r²SCAN predicts that CuAs in P6_3/mmc has an interband ε2 (3 eV) of 5.3 and an interband ε2 (5 eV) of 8.3.
r²SCAN predicts that La8Ag2Sn in C2/m has an interband ε2 (3 eV) of 9.3 and an interband ε2 (5 eV) of 4.6.
r²SCAN predicts that Y2CoRh in P4/mmm has an interband ε2 (3 eV) of 13 and an interband ε2 (5 eV) of 8.2.
r²SCAN gives La2Pd4GaAl3 in P-4m2 an interband ε2 (0.5 eV) of 96, an interband ε2 (0.75 eV) of 55, an interband ε2 (1 eV) of 38, an interband ε2 (1.25 eV) of 26, an interband ε2 (1.5 eV) of 18 and an interband ε2 (2 eV) of 11.
r²SCAN predicts that ScRh4PdGa2 in P4/mmm has an interband ε2 (0.5 eV) of 45, an interband ε2 (0.75 eV) of 36, an interband ε2 (1 eV) of 40, an interband ε2 (1.25 eV) of 34, an interband ε2 (1.5 eV) of 30 and an interband ε2 (2 eV) of 24.
r²SCAN predicts that DyAl3 in R-3m has an interband ε2 (0.5 eV) of 57, an interband ε2 (0.75 eV) of 37, an interband ε2 (1 eV) of 30, an interband ε2 (1.25 eV) of 32, an interband ε2 (1.5 eV) of 33 and an interband ε2 (2 eV) of 28.
r²SCAN predicts that SrAg2GaSn in Imm2 has an interband ε2 (3 eV) of 11 and an interband ε2 (5 eV) of 5.0.
r²SCAN predicts that Tb2Ru3Si5 in Ibam has an interband ε2 (3 eV) of 13 and an interband ε2 (5 eV) of 13.
r²SCAN predicts that Y2Pd5Ag in I4/mmm has an interband ε2 (3 eV) of 17 and an interband ε2 (5 eV) of 8.9.
r²SCAN predicts that BaScGa2 in P4/mmm has an interband ε2 (3 eV) of 11 and an interband ε2 (5 eV) of 7.4.
r²SCAN predicts that Y2Co3Al in P63/mmc has an interband ε2 (0.5 eV) of 66, an interband ε2 (0.75 eV) of 51, an interband ε2 (1 eV) of 46, an interband ε2 (1.25 eV) of 35, an interband ε2 (1.5 eV) of 30 and an interband ε2 (2 eV) of 21.
r2SCAN+rVV10 gives BiIrTe in P2_1/c an interband ε2 (3 eV) of 21 and an interband ε2 (5 eV) of 11.